DFT results

Compound  Space group  Theory  Result
Sr3GdSb3  Cc  r2SCAN+rVV10  antiferromagnetic ordering temperature 2.3 K; magnetic transition temperature from mean-field theory (MFT) 4.6 K; Curie–Weiss temperature -4.6 K; magnon bandwidth 0.34 meV; maximum magnon velocity 0.20 km/s; lowest magnon propagation speed 0.09 km/s
Hf3MnFe8  R3m  r²SCAN  V_zz(Mn) 0.00 ×10²¹ V/m²
CaPa(PO4)2  P-1  r²SCAN  magnitude of the Pa spin magnetic moment with spin-orbit coupling 0.77 Bohr magnetons; net spin moment with SOC 0.93 μB per formula unit
Li2Rh3B2  Pbam  r²SCAN  DOS at the Fermi level 0.16 per eV per atom